DFT results

Compound & Symmetry & Case & Method & Isotropic part of the surface stress tensor (positive for tension) [N/m] \\
\hline
Rb$_{2}$Pt(CN)$_{4}$ (100) surface & Imma, orthorhombic & terminated by half a layer of Rb over N & DFT-r2SCAN & -0.3 \\